Simulation summary

GdCuGa₃ in I4mm, tetragonal by r²SCAN -> magnetic moment 1.42 μ_B/atom
NaRhF₆ in Fm3̄m, cubic by r²SCAN -> magnetic moment 0.25 μ_B/atom
AgCuF₃ in Pnma, orthorhombic by GGA-PBEsol (remark: doubtful) -> magnetic moment 0.20 μ_B/atom
In2TiFCl4 in P4/mmm by r²SCAN -> magnetic moment 0.12 μ_B/atom